Calculated properties

CuO, film, in (101) orientation,, approximately 10 Å thick, with Se on the outermost O sites | RPBE+D3 | theoretical band gap: 0.00 eV
CdMg3O4 (space group Amm2) | MACE-MPA-0+D3(BJ) (machine-learned potential) | G_VRH: 29.13 GPa | Hill-averaged Young's modulus: 79.57 GPa | highest zone-center phonon frequency of the computed cell: 587.0 1/cm | Poisson's ratio (Hill): 0.366 | vL (polycrystal): 6.002 km s⁻¹ | polycrystalline shear wave velocity: 2.761 km s⁻¹
InGa₅Al₂Se₈ (space group P3m1) | SevenNet-l3i5+D3(BJ) (machine-learned potential) | heat of formation: -0.57 eV atom⁻¹
α-Hf, (112̄0) facet, film thickness 6.4 Å | DFT (PBE) (remark: doubtful) | DOS near EF (about ±0.2 eV): 0.944 states/eV per atom
rock-salt GaN (space group Fm-3m), neutral N vacancy, 32-atom cell, Ga-rich | MACE-MPA-0 (machine-learned potential) | formation enthalpy: 2.45 eV
TiNbSi₄ (space group F222), (110) facet, film thickness 8.3 Å | DFT (PBE) | theoretical band gap: 0.00 eV
L11 PtCu (space group R-3m), (11-20) surface, 9.6 Å film | DFT (PBE) | work function: 4.85 eV
LaLuAl2O6 (space group I-42m) | r2SCAN meta-GGA | hole eff. mass (directional harmonic avg.): 1.137 m_e